First-principles data

With HSE06 hybrid DFT, we obtain for Ag1 Br4 I2 Na2 Y1 (space group P1) an isotropic aggregate V_S of 1.232 km/s and a θ_D from elastic constants of 126.3 K. Calculations on LaAgSi (space group I-4m2) with r2SCAN meta-GGA yield a crystal density of 6.373 g cm⁻³, a mean nearest-neighbor separation of 2.735 Å, a lattice constant a of 4.340 Å, a c lattice constant of 15.21 Å and an average distance from the Ag site to its 3 nearest neighbors of 2.573 Å. With HSE06 hybrid DFT, we obtain for Ge1 Sn1 (space group Pmna) (under uniaxial strain of +2% in the [010] direction, other dimensions fixed) a computed energy band gap of 0.00 eV. Calculations on Cd1 Ga2 Zr1 (space group P4/mmm) with HSE06 hybrid DFT yield a computed energy band gap of 0.00 eV. Calculations on Pb2 Se1 Sn1 Te2 (space group Imm2) with r2SCAN meta-GGA yield a hole effective mass (harmonic mean over directions) of 0.091 m_0. Calculations on Ag1 Ge1 S2 Se1 (space group C2/m) with rVV10 yield a heat of formation of -0.21 eV/atom. With r2SCAN meta-GGA, we obtain for Ga2 In2 P3 Sb1 (space group R3m) (remark: without LO-TO splitting) a maximum zone-center phonon frequency (no LO-TO splitting) of 358 cm⁻¹. With DFT-LDA, we obtain for YScV2O8 (space group I-4) a conduction-band effective mass of 1.94 m_0. With r²SCAN+D3(BJ), we obtain for F2 Ga2 Mo1 O8 W1 (space group P-4m2) (+1.6% uniaxial strain parallel to [100]) an average volume per atom of 13.0 A^3/atom. Calculations on Ag1 Cu1 W10 (space group Immm) with r²SCAN+SOC yield an average volume per atom of 15.8 A^3/atom. Calculations on BaO (barium monoxide) (space group P63/m) with PET-MAD-S 1.6 (machine-learned potential) yield an average volume per atom of 30.9 A^3/atom. With GGA-PBEsol, we obtain for KTlSeS (space group Ima2) (remark: doubtful) a conduction-band effective mass of 0.25 m_0. Calculations on Au1 Ba1 Zn2 (space group R-3m) (constrained to the BaPdZn2 lattice) with r2SCAN meta-GGA yield a lowest zone-centre optic mode frequency (negative when imaginary) of 33.54 cm⁻¹. With HSE06 hybrid DFT, we obtain for Mo2 Se1 Te7 W2 (space group Pm) a computed energy band gap of 1.18 eV. With AM05, we obtain for CdB2O4 (space group Cccm) a computed energy band gap of 3.14 eV. Calculations on Li1 Na1 Se2 Zn1 (space group P3m1) with DD-RSH-CAM yield a computed minimum direct band gap of 2.770 eV. Calculations on Zr2GeN (space group P63/mmc) with GGA-PBEsol yield an average volume per atom of 15.5 A^3/atom. With GGA-PBEsol, we obtain for Fe6 Ge2 Si1 Sn3 (space group Immm) a polycrystalline longitudinal elastic wave velocity v_l of 4.855 km/s, an isotropic aggregate V_S of 1.653 km/s and a θ_D from elastic constants of 238.0 K. Calculations on Cu1 Ru3 Ti4 (space group Pmmm) with WC yield a N(E) within ~0.2 eV of E_F of 0.631 states/eV per atom. With PET-OMat-S (machine-learned potential), we obtain for Mg3 S1 Se2 (space group Immm) (under biaxial strain of +2% in the (001) plane) an average volume per atom of 20.4 A^3/atom. With HSE06 hybrid DFT, we obtain for Al3 Cu3 Nb1 W1 (space group P4mm) an average volume per atom of 14.3 A^3/atom. With GGA-PBEsol, we obtain for GeSi5C2 (space group Amm2) (at 4.5 GPa) an average volume per atom of 14.5 A^3/atom. With r2SCAN meta-GGA, we obtain for Hf2Si (dihafnium silicide) (space group I4/mcm) (+2% uniaxial strain parallel to [110]) (remark: without LO-TO splitting) a maximum zone-center phonon frequency (no LO-TO splitting) of 346 cm⁻¹. Calculations on Co2 Si2 Ti1 (space group I4/mmm) with HSE06 hybrid DFT yield a bulk modulus K of 205 GPa. With GGA-PBEsol, we obtain for SrCaMgAsSb (space group Cmc21) (remark: doubtful: two programs disagree under PBEsol) a hole effective mass (harmonic mean over directions) of 1.020 m_0. Calculations on Ag1 As1 Cl6 Fr2 (space group Fm-3m) with r²SCAN+rVV10 yield a heat of formation of -1.48 eV/atom. Calculations on Ag1 Cu1 Ru1 Ta1 (space group Pmmm) with MACE-MPA-0 (machine-learned potential) yield an average volume per atom of 15.0 A^3/atom. With DFT-LDA, we obtain for Cu1 Ni1 Sb2 Sr2 (space group P-6m2) a heat of formation of -0.62 eV/atom. Calculations on In2SnS5 (space group P1) with GGA-PBEsol yield an average volume per atom of 28.9 A^3/atom. With LAK, we obtain for Ge1 Pb3 (space group I-42d) an average volume per atom of 40.1 A^3/atom. With HSE06 hybrid DFT, we obtain for CdZn3Te4 (space group P-4m2) (-1.6% biaxial strain in the (001) plane) a computed energy band gap of 2.00 eV. Calculations on HfTi2Os3Al6 (space group Imm2) with r2SCAN meta-GGA (remark: without LO-TO splitting) yield a maximum zone-center phonon frequency (no LO-TO splitting) of 408 cm⁻¹.